{"formula": "VZr₂HfN₄", "sg": "Pmm2", "case": "spins ferromagnetic", "xc": "DFT (PBE)", "magnetic moment [μB/atom]": 0.18}